BaSrScBiO₆ (R3, no. 146); GGA-PBEsol (remark: doubtful: the cell and its end members may not have kept one structure); mixing energy relative to Ba₂ScBiO₆ and Sr₂ScBiO₆ in the R3̄ structure 8.054 meV per atom